First-principles data

At the transition-state theory on rev-vdW-DF2//r2SCAN+rVV10 level, the etch step (*O)3SiF + HF(g) + H2O(g) → (*O)2SiF2 + *OH + H2O(g) (HF breaking the Si-O back bond, with H2O as the proton's relay; once the site has reacted with 1 HF) on bare α-quartz SiO2(0001), closed by siloxane bridges (1.44 nm² cell) (remark: r2SCAN+rVV10 missed its lab check on barriers; the products lie above the transition state) shows a log10 of the rate constant in s⁻¹ for reaction from the adsorbed state at 25 °C of 1.3, a log10 of the rate constant in s⁻¹ for reaction from the adsorbed state at 250 °C of 5.5 and a log10 of the rate constant in s⁻¹ for reaction from the adsorbed state at 600 °C of 7.7.

According to ωB97M-V//ωB97X-D3(BJ), the gas-phase oxidative addition Pt(CH3)2(cod) + SiH2Cl2 → Pt(SiH2Cl)(CH3)2(cod)Cl (cod: 1,5-cyclooctadiene) (remark: this method missed its lab check on transition metals' reaction enthalpies) has a H(products) − H(reactants) at 298 K of 17.7 kJ mol⁻¹, a reaction Gibbs energy Δ_rG at 100 °C and 1 bar of 85.5 kJ mol⁻¹, a reaction Gibbs energy Δ_rG at 200 °C and 1 bar of 104.3 kJ mol⁻¹, a reaction Gibbs energy Δ_rG at 300 °C and 1 bar of 123.0 kJ mol⁻¹ and a reaction Gibbs energy Δ_rG at 400 °C and 1 bar of 141.7 kJ mol⁻¹.

According to BEEF-vdW on rev-vdW-DF2 geometries, an ordered monolayer of the amine C8H19N (R-NH2 → RNH2*, R = octyl) on clean rutile GeO₂ (110) surface (packing density 2.8 molecules/nm², 1 per supercell) (remark: this kind of calculation missed its lab check; sensitive to the slab's thickness; such changes were mostly too negative) has a vacuum level shift ΔE_vac on coating, excluding band bending of -2.77 eV.

According to r2SCAN with semicore states, an O atom (bonded to 3 Ga at 1.78 to 2.09 Å) in a-GaZnO (Ga:Zn = 5:1) (non-defective cell, melt-quench realization 7) (remark: such values missed their lab check; a learned potential made the glass) has a ¹⁷O quadrupolar coupling constant C_Q of 5.30 MHz.

At the r2SCAN+rVV10//rev-vdW-DF2 level, Rh(acac)3 adsorbed on Rh(211) precovered with 5.6 CO per nm² (1.78 nm² cell, acac: acetylacetonate) (remark: the same calculation in rev-vdW-DF2 missed its lab check on clean surfaces; the slab's lower magnetic state isn't used) shows a ΔE_ads (negative for stable adsorption) of -3.27 eV and an adsorption energy difference from the bare surface (positive if weaker) of 0.21 eV.

At the r²SCAN level, H interstitial near the interface between HfO₂ and In-terminated InP(001) (4.5 Å into the InP from interface 2, the lower cation-terminated (001) face of InP against HfO2, bonded to 1 H at charge +1, bonded to 1 In at charge -1, Fermi level at the VBM of InP, against H2 molecules) (remark: one site in one model; its depth differs with its charge; not checked against measurements) shows a formation energy of the defect with charge q = -1 of 2.12 eV.

At the rev-vdW-DF2 on r2SCAN+rVV10 geometries level, the reaction Si-C + CH3OH → Si-OCH3 + H-C of one molecule with one Si-C bond in hydrogen-free a-SiOC containing 9 at.% carbon (Si₄₂C₁₀O₆₄ cell) (one low-product-energy Si–C bond of 1.97 Å, attacked Si with 3 O and 1 C neighbours, leaving C with 4 Si neighbours, bond angles of 100°, 110° and 111° to it at the leaving C) (remark: barely checked against measurements; the glass is a bond-switching model; other bonds change too; probably about 0.2 eV too low, to judge by coupled cluster on molecules; the highest of 3 saddles; the H passes by way of another atom; a higher saddle may lie on the way) shows a barrier height ΔE‡ relative to the infinitely separated molecule and glass of 0.88 eV and an activation energy relative to the molecule's lowest-energy state next to the bond of 1.47 eV.

At the ωB97M-V/C-PCM//B3LYP-D4 level, the oxidation by aqueous H₂SO₅ of the Si–Si bond in silicon modeled as a SiHF₂–SiH₃ cluster (3 additional explicit water molecules, 1 M preassociated etchant, stepwise oxidation) (remark: this method missed its lab check; in ωB97M-V/SMD it lies below a neighboring minimum, so is no barrier from that side) shows a free energy of TS1 (Si–O formation with H transfer) relative to the isolated reactants at 25 °C of 61.8 kJ mol⁻¹.

According to GGA-PBEsol, the band of the symmetric Si-C stretch of CH3 bonded to Si (one mode per cell) at the reacting site after the step O-H* + SiMe3Cl → O-SiMe3* + HCl on hydroxylated α-Al₂O₃(0001) slab bearing 15.3 bridging OH per square nanometer of surface (1.4 nm² supercell) (remark: such values missed their lab check in r2SCAN+rVV10; the product may have lower forms; less sure, as it couples to atoms that were held) has a harmonic vibrational wavenumber ν̃ of 628 1/cm.

At the optB88-vdW//rev-vdW-DF2 level, SiH2I2 adsorbed on Ni-terminated δ-Ni2Si(100) (axes b < a < c) precovered with 5.7 Cl per nm² (1.05 nm² cell) (remark: the same calculation in rev-vdW-DF2 missed its lab check on clean surfaces; an adsorbed state may be short-lived; it may split as it lands; an adsorbate has partly split) shows an adsorption energy difference from the bare surface (positive if weaker) of 1.03 eV.

At the rev-vdW-DF2 level, an ordered monolayer of the carboxylic acid C12H22O2 (R-COOH → RCOO* + ½ H2, R = undec-10-enyl) on (110) face of bare tantalum (packing density 5.21 molecules/nm², 2 per supercell) (remark: a carboxylate has bent over, and binds through its carbon too) shows a n(gauche) for the tail bonds of 0 per cell, a mean number of surface anchoring bonds of 7.5 per molecule, an average O(molecule)–Ta(surface) bond distance of 2.18 angstrom and an average C(molecule)–Ta(surface) bond distance of 2.54 angstrom.

At the TASK on r2SCAN geometries level, ZnTe (F-43m) with N on 6.25% of the Te sites (1.1×10²¹ cm⁻³) (periodic array of neutral dopants, at the undoped r2SCAN+rVV10 lattice, no spin-orbit coupling) (remark: not checked against measurements) shows a ΔE_C on doping, lowest sublevel of the split edge of -0.659 eV, a spectral weight of the lowest level formed by splitting of the conduction band edge E_c of 71 %, a doping-induced energy shift of the second level from the bottom of the split CB edge manifold of 1.042 eV and a spectral weight of the second-lowest level of the split conduction band edge of 24 %.

At the rev-vdW-DF2 level, SiH₂Cl₂* scission to SiH₂Cl* + Cl* on Si-terminated IrSi (011) (axis convention b < a < c) precovered by 7.6 Si nm⁻² (1.57 nm² surface supercell) (remark: this method missed its lab check on clean surfaces' barriers; the clean surface's value is doubtful; it binds differently on the clean surface) shows a coverage-induced shift of the transition-state energy from its clean-surface value, both relative to the gas phase of 0.44 eV.

According to r²SCAN, an Ir atom occupying a Ga lattice site (Ir_Ga) in cubic gallium monoarsenide (charge +2, atom: As with 1 Ir at 2.37 Å and 3 Ga at 2.52 Å, 2.4 Å from the defect) has a QTAIM atomic charge of As in the ground state of -0.33 e and a shift in the QTAIM atomic charge of As from its value in the defect-free crystal of 0.34 e.

According to HSE, a P atom occupying an O lattice site (P_O) in Pb₂ZrTiO₆ (lead zirconate titanate 50/50) (R3m, #160) (9b site, nearest neighbors 1 Zr + 1 Ti + 1 Pb, mean bond length 2.19 Å, elemental reservoirs with Δμ = 0) (remark: not checked against measurements) has a ΔE_f(q = +3) with the Fermi energy at the VBM of -1.27 eV and a ΔE_f(q = -1) with the Fermi energy at the VBM of 8.20 eV.

According to HSE, a Co atom occupying a Si lattice site (Co_Si) in zinc-blende SiGe (an ordered alloy, charge -1, spin 1, about Cs symmetry, nucleus: Ge with 3 Si at 2.39 to 2.41 Å and 1 Co at 2.41 Å, 2.41 Å from the atom with the most spin) has a ∫(ρ↑ − ρ↓) dV over the atom's Voronoi cell of -0.185 electrons, a PAW-sphere s spin population of the atom of -0.015 electrons, a site-projected net spin of p character (PAW sphere) of -0.125 electrons and a d-projected spin magnetization within the atom's PAW sphere of 0.004 electrons.

At the HSE level, interstitial H in amorphous In-Mg-O with an In/Mg atomic ratio of 5/1 (electron chemical potential at the CBM, ½H₂ as the reservoir) (remark: a learned potential made the glass; not checked against measurements) shows a standard deviation among samples of the formation energy at the energetically most favorable site, charge +1 of 0.17 eV and a s.d. across samples of the lowest-energy-site defect formation energy (charge state -1, hydride-only data for charge state -1) of 0.13 eV.

According to r2SCAN on r2SCAN+rVV10 geometries, a surface Mg atom (bonded to 5 O, and to C of the adsorbate; 0.2 Å above the adsorbate-free surface's top heavy atom) beside intact adsorbed hexafluorobutadiene on pristine MgO(100) (surface coverage 0.71 nm⁻²) (remark: at best metastable, as a reacted form is lower) has an atoms-in-molecules (AIM) charge on Mg in the ground state of 1.67 e and a Bader atomic charge q(Mg) in the core-hole final state, hole charge counted of 2.21 e.

At the r²SCAN level, an O atom (of a hydroxyl; neighbours Zn at 2.09 Å (which has 4 O), In at 2.13 Å (5 O), Zn at 2.22 Å (5 O); H at 1.041 Å; 1.04 Å from the defect) at interstitial H (charge -1; as a hydroxyl; nearest metals Zn at 2.4 Å, Ga at 2.5 Å, In at 2.6 Å, Zn at 2.7 Å and Zn at 2.7 Å) in a-InGaZnO (In:Ga:Zn = 1:4:1) (remark: not checked against measurements; a learned potential made the glass; it may ionize in a larger cell; metals trap two of the electrons, and in HSE06 such forms are almost never as stable as charge +1; without the cell's charged background, about 0.2 eV higher per unit of positive charge; with the core hole its sign may differ) shows an O 1s binding energy shift in the initial-state approximation, relative to the O mean in the pristine film of -0.29 eV and an initial-state chemical shift of the O 1s XPS binding energy from the same atom's defect-free value of -0.02 eV.

At the HSE06//r2SCAN+rVV10 level, the removal of one surface atom as TiF4(g) on anatase TiO₂(001) fluorinated with 4.7 terminal F nm⁻², plus 4.7 HF nm⁻² adsorbed (surface unit cell of 1.28 nm²) (remark: not checked against measurements; a rebuilt layer, which a real surface needn't reach; an upper bound) shows a removal energy at the easiest site found, with any ligands taken from the surface of 1.71 eV.

According to LAK on r2SCAN geometries, an O atom (bonded to 1 In, 1 Ga and 2 Zn; 2.54 Å from the defect) at an O vacancy holding one H (charge -1; as H on metal; the missing O was bonded to 1 In, 1 Ga and 1 Zn; nearest metals Ga at 1.5 Å, Zn at 1.9 Å, In at 2.0 Å, Zn at 3.4 Å and Zn at 3.7 Å) in a-InGaZnO (In:Ga:Zn = 2:1:2) (remark: such values missed their lab check; a learned potential made the glass; it may ionize in a larger cell; metals trap two of the electrons, and in HSE06 such forms are almost never as stable as charge +1) has a ¹⁷O quadrupolar coupling constant C_Q of 3.10 MHz.

At the RPBE level, Bi_3 on θ-TaN(0001) terminated by 1 ML NH at the next N sites (before reaction with the surface) (remark: the same calculation in r2SCAN+rVV10 missed its lab check; an idealized termination) shows an E(heaped or upright) − E(flat-lying) of 0.00 eV.

At the HSE06 on r2SCAN geometries level, Mn on In's site at the In core of the 90° Shockley partial in InP (F-43m) (Burgers vector 1/6⟨112⟩, line along ⟨110⟩, glide plane (111), core structure: glide set, with the double-period reconstruction, one defect per 16.7 Å of line) (remark: the same calculation in r2SCAN missed its lab check in Si; includes the potential of a charged line, which depends on the cell) shows a defect–dislocation interaction energy, attraction counted as positive, Fermi energy 0.82 eV above the valence band edge of 0.60 eV and a defect–dislocation interaction energy, attraction counted as positive, Fermi energy 1.35 eV above the valence band edge of -0.30 eV.

According to r2SCAN + harmonic transition-state theory, an excess oxygen atom in a-Ta₅₀C₂₅N₂₅ (mean across supercells, quantum tunneling not included) (remark: not checked against measurements; a saddle's energy may be too low, if the glass itself settled; a most stable site has a host atom moved to another place, and a lower one may have been missed; mostly host atoms move at a saddle, so the prefactor is poor; for H in metallic glasses such barriers are mostly above the measured ones; a learned potential made the glass; may be off by several orders of magnitude) has a log10 of the diffusion coefficient in m²/s at 25 °C of -50.3, a log10 of the diffusion coefficient in m²/s at 100 °C of -41.5 and a log10 of the diffusion coefficient in m²/s at 400 °C of -25.9.

According to r²SCAN, a free-standing 2 nm thick (101) film of Al3Zr (I4/mmm) (D023 structure, 41 atomic layers, both faces Al-terminated and cut 0.49 Å above the next Al layer, 300 K, current along [010], by projection on atomic spheres) has a proportion of the total ballistic conductance G_bal in atomic plane 13 from the top (a plane of aluminum) of 0.6 %, a proportion of the total ballistic conductance G_bal in atomic plane 14 from the top (a plane of zirconium) of 6.2 %, a proportion of the total ballistic conductance G_bal in atomic plane 15 from the top (a plane of aluminum) of 0.6 %, a proportion of the total ballistic conductance G_bal in atomic plane 16 from the top (a plane of aluminum) of 0.7 %, a proportion of the total ballistic conductance G_bal in atomic plane 17 from the top (a plane of aluminum) of 0.5 % and a proportion of the total ballistic conductance G_bal in atomic plane 18 from the top (a plane of aluminum) of 0.6 %.

According to harmonic transition-state theory on RPBE//rev-vdW-DF2, the reaction Ir(C2H4)2(acac)* → Ir(C2H4)2* + acac* on Ir(211) precovered with 6.6 CH3 per nm² (1.82 nm² cell, acac: acetylacetonate) (remark: the barrier may be far too high, as the path may not begin at the reactant's lowest pose; DFT didn't follow the whole path; may be too fast, as any rise to the separated fragments isn't counted; the reactant is unbound in this method, so this means little) has a base-10 logarithm of the forward reaction rate constant in s⁻¹ at 200 °C of -27.4, a base-10 logarithm of the forward reaction rate constant in s⁻¹ at 300 °C of -20.8 and a base-10 logarithm of the forward reaction rate constant in s⁻¹ at 400 °C of -16.1.

At the binary-encounter-Bethe (BEB) theory on G0W0 levels//ωB97X-D3(BJ) level, gaseous P(vinyl)3 (name: trivinylphosphine) (remark: not checked against measurements) shows a total ionization cross section at an incident electron energy of 70 eV of 19.7 Å², a total ionization cross section at an incident electron energy of 100 eV of 18.8 Å², a total ionization cross section at an incident electron energy of 200 eV of 14.5 Å², a total ionization cross section at an incident electron energy of 500 eV of 8.34 Å² and a total ionization cross section at an incident electron energy of 1000 eV of 5.01 Å².

According to r2SCAN+rVV10 on rev-vdW-DF2 geometries, an ordered monolayer of the carboxylic acid C13H23F3O2 (R-COOH → RCOO* + ½ H2, R = 12,12,12-trifluorododecyl) on (100) face of bare copper (packing density 3.94 molecules/nm², 1 per supercell) (remark: this kind of calculation missed its lab check; such changes were mostly too negative) has an overlayer-induced change in work function ΔW of 0.34 eV.

According to TASK, a missing oxygen atom near the interface of o-HfO₂(100) on a-SiO₂ (depth 4.5 Å in o-HfO₂ (from interface 1), 3-fold Hf-coordinated site) (remark: one site in one model; the same calculation in HSE06 missed its lab check) has a U_eff (q = 0) of 1.22 eV and a U_eff (q = -1) of -0.27 eV.

At the LC-ωPBE-D3(BJ)/SMD//B3LYP-D4 with no outer waters level, the aqueous conversion of [La(C10H12N2O8)(H2O)3]⁻ (roughly capped square antiprismatic, singlet, ligand bound by 2 amine N and 4 carboxyl O) to [La(C10H12N2O8)(H2O)]⁻ (pentagonal bipyramidal, singlet, ligand bound by 2 amine N and 4 carboxyl O) (balanced by liquid water; ligand, in any protonation state: ethylenediaminetetraacetate) (remark: not checked against measurements) shows a standard Gibbs energy change at 25 °C of -22.3 kJ mol⁻¹.

According to r2SCAN+rVV10, a surface Hf atom (bonded to 6 O, and to F of the adsorbate; 1.1 Å below the adsorbate-free surface's top heavy atom) beside intact adsorbed CHF3 on bare (-111) surface of monoclinic HfO₂ (surface coverage 0.76 nm⁻²) has a shortest Hf–O bond length of 2.02 angstrom, a longest Hf-O bond distance of 2.24 angstrom and a d(Hf–F_ads) of 2.49 angstrom.

According to LAK on r2SCAN geometries, an In atom (bonded to 6 O at 2.07 to 2.54 Å) in a-InGaZnO (In:Ga:Zn = 3:2:1) (non-defective cell, melt-quench realization 4) (remark: such values missed their lab check, which had only other elements; a learned potential made the glass) has a ¹¹⁵In quadrupolar coupling constant C_Q of -184 MHz.